DFT results

PET-MAD-S 1.6 (machine-learned potential) predicts that tetragonal Cu₂ScAlSe₄ (I-42m) ((001) in-plane biaxial strain of +0.5%) has a total energy per atom referenced to zero strain of 0.218 meV per atom and an average of the two in-plane principal stresses (tension taken as positive) of 0.305 GPa.
PBEsol predicts that tetragonal ordered AlP<sub>0.25</sub>As<sub>0.5</sub>Sb<sub>0.25</sub> (P-42m, no. 111) (uniaxial strain ∥ [110]: +1.2%) has a total energy per atom referenced to zero strain of 1.012 meV per atom and an axial stress under uniaxial loading (tensile positive) of 1.159 GPa.
r²SCAN+D3(BJ) gives Y2H2SeS3 (Pm) (+1.5% uniaxial strain along [010]) a total energy per atom referenced to zero strain of 1.138 meV per atom and an axial stress under uniaxial loading (tensile positive) of 1.116 GPa.
r²SCAN gives hexagonal RbScO<sub>2</sub> (P6<sub>3</sub>/mmc, no. 194) (uniaxial strain ∥ [1-100]: +1%) a total energy per atom referenced to zero strain of 0.910 meV per atom and an axial stress under uniaxial loading (tensile positive) of 1.982 GPa.
PET-MAD-S 1.6+D3(BJ) (machine-learned potential) predicts that cubic Au<sub>3</sub>NbTe<sub>4</sub> (P-43m, no. 215) ((110) plane strained biaxially by -3%) has a total energy per atom referenced to zero strain of 11.88 meV per atom and an average of the two in-plane principal stresses (tension taken as positive) of -2.328 GPa.
PET-MAD-S 1.6+D3(BJ) (machine-learned potential) predicts that ScIn2AlN4 (R3m) (+1% biaxial strain in the (0001) plane) has a total energy per atom referenced to zero strain of 3.388 meV per atom and an average of the two in-plane principal stresses (tension taken as positive) of 4.821 GPa.
PBEsol predicts that B3 zinc oxide (uniaxial strain ∥ [001]: +1.2%) has a total energy per atom referenced to zero strain of 0.279 meV per atom and an axial stress under uniaxial loading (tensile positive) of 0.682 GPa.
PET-OMAD-S (machine-learned potential) predicts that orthorhombic ordered In<sub>0.5</sub>Al<sub>0.5</sub>P<sub>0.5</sub>As<sub>0.5</sub> (Pmm2, no. 25) ((001) in-plane biaxial strain of +3%, no out-of-plane cell relaxation) has a total energy per atom referenced to zero strain of 18.74 meV per atom and an average of the two in-plane principal stresses (tension taken as positive) of 3.923 GPa.
PET-MAD-S 1.6 (machine-learned potential) predicts that tetragonal ordered In<sub>0.25</sub>Ga<sub>0.75</sub>P<sub>0.5</sub>Sb<sub>0.5</sub> (P-4m2, no. 115) ((001) plane strained biaxially by -3%) has a total energy per atom referenced to zero strain of 13.67 meV per atom and an average of the two in-plane principal stresses (tension taken as positive) of -2.929 GPa.
PET-OMat-S (machine-learned potential) gives rhombohedral Na<sub>2</sub>TaBiO<sub>6</sub> (R3, no. 146) ((0001) plane strained biaxially by -0.8%) a total energy per atom referenced to zero strain of 0.948 meV per atom and an average of the two in-plane principal stresses (tension taken as positive) of -1.500 GPa.
PBEsol gives half-Heusler TiIrAs ((001) plane strained biaxially by -0.5%) a total energy per atom referenced to zero strain of 0.590 meV per atom and an average of the two in-plane principal stresses (tension taken as positive) of -1.070 GPa.
PBEsol gives monoclinic K<sub>3</sub>GeSe<sub>3</sub> (C2/m, no. 12) ((010) in-plane biaxial strain of -3.6%, no out-of-plane cell relaxation) (remark: doubtful: two programs disagree under PBEsol) a total energy per atom referenced to zero strain of 14.20 meV per atom.